DFT results

Formula & Symmetry & System & Method & Result \\
\hline
Ag3Al5 & P2/m & neutral Al-on-Ag antisite (next to 5 Ag and 7 Al), 32-atom cell & r²SCAN+rVV10 & density of states within about 0.4 eV of the Fermi level 0.290 states/eV per atom \\
cubic SnFrBr3 & Pm-3m & point defect V(Fr)×, 35-site supercell & HSE06 & calculated widest gap near the Fermi level 0.943 eV; calculated gap between filled and empty levels 0.000 eV \\